Calculated properties

formula & case & theory & remark & result \\
\hline
(100) surface of silicon, initially bare with p(2×2) buckled dimers, after addition of 13.5 fluorine atoms per square nanometer & one impact of a neutral 50 eV Ar atom, 0° incidence (along the normal), aimed 0.1 Å from the top Si atom, passing an F 0.8 Å above the top at 1.30 Å and another F 0.6 Å above the top at 1.50 Å, slab temperature 0 K & r²SCAN molecular dynamics & the slab is thin for this impact; one trajectory, not a mean & largest depth attained by Ar along the inward normal from the uppermost host atom (negative above it) -1.04 Å \\
unsupported monolayer h-BN & one impact of a neutral 15 eV Ar atom, incident along the normal, aimed at a point 0.1 Å from the highest B atom, on a line that passes 0.10 Å from B at the top and 1.38 Å from N at the top, slab at 0 K & r²SCAN molecular dynamics & one trajectory, not a mean & largest depth attained by Ar along the inward normal from the uppermost host atom (negative above it) -1.13 Å; minimum projectile–B distance along the trajectory 1.54 Å; minimum projectile–N distance along the trajectory 2.10 Å; highest single-atom boron recoil energy in the target 1.99 eV; highest single-atom nitrogen recoil energy in the target 1.99 eV \\